According to rev-vdW-DF2, ordered W0.5Mo0.5SeTe [P3m1, trigonal] has an a-axis lattice constant of 3.418 Å and a c of 27.13 Å.

At the r2SCAN+rVV10 level, marcasite iron disulphide [Pnnm, orthorhombic] shows a computed largest eigenvalue gap in the neighborhood of the Fermi level of 1.346 eV and a computed HOMO-LUMO gap of 1.346 eV.

At the rev-vdW-DF2 level, a 2D slab of H4SnN2F2 [C2/m, monoclinic] (1-layer) shows an electron effective mass m* of 0.48 m_0.

According to PBE+D3(BJ), ordered Ga0.5Al0.5P (11-20) [P3m1, trigonal] (thickness t = 3.8 Å) (remark: doubtful: it includes the strain energy of another functional's geometry) has a surface energy γ of 0.91 J m-2.

According to DFT (PBEsol), a neutral O vacancy (next to 1 Cu and 1 Sn) in Cu2Cd3Sn3O8 [C2] (32-atom cell, from the pure elements) has a defect formation enthalpy ΔHf of 2.97 eV.

At the DFT-LDA level, a neutral F interstitial in 1T-TiSe2 [P-3m1] (27-atom cell) shows a D(E) averaged from about 0.4 eV below to about 0.4 eV above EF of 0.298 states/eV per atom.

According to DFT (PBEsol), Ga4AlN3P2 [R3m] has a cell volume per atom of 14.4 A^3/atom.

According to DFT (PBE), the (100) surface of YTaO4 [I-4m2] (8.0 Å film) has a surface energy γ of 0.61 J m-2.

According to r2SCAN meta-GGA, a neutral P vacancy defect (next to 1 Mo, 2 Ta and 3 W) in ordered TaW0.5Mo0.5P2 [Cm, monoclinic] (24-atom cell, μi = μi(pure element)) has a defect formation enthalpy ΔHf of 3.68 eV.

According to DFT (PBEsol), hafnium dioxide [Pbca, orthorhombic] has an E_f of -3.56 eV/atom. As measured, HfO2 (monoclinic, P21/c) has a formation enthalpy of -1144.7 kJ/mol, or -3.9547 eV/atom (298 K).

At the PET-OMAD-S (machine-learned potential) level, VW3Ge2Si6 [C2/m, monoclinic] shows an arithmetic mean of the Voigt and Reuss shear moduli of 155.1 GPa and a polycrystalline Young's modulus (Hill) of 369.1 GPa.

According to r2SCAN meta-GGA, substitutional K on the Ba site in Ba2TaSnO6 [P4/mmm, tetragonal] (K doping level: 12.5%) has an a-axis lattice constant of 4.132 Å, a c of 8.355 Å, a mean distance between the dopant and its 12 nearest neighbours of 2.972 Å and a relative change in volume per atom of -1.940 %.

According to DFT (PBE), beta-tritin tetranitride [P63/m, hexagonal] (remark: doubtful: the gap is so narrow that the bands may be inverted) has a hole effective mass (harmonic mean over directions) of 3.179 m_0.

According to r2SCAN meta-GGA, InAl2As3 [P3m1, trigonal] has a computed electronic band gap of 1.39 eV.

According to LAK, substitutional Bi on the Sn site in C15b Laves phase MgCu4Sn (substitution level 1/4) has a D(E) averaged from about 0.4 eV below to about 0.4 eV above EF of 0.169 states/eV per atom.

According to DFT-LDA, the (11-20) surface of GaAlAsBi [R3m] (4.3 Å film) has a computed lowest direct band-gap energy E_dir of 1.463 eV.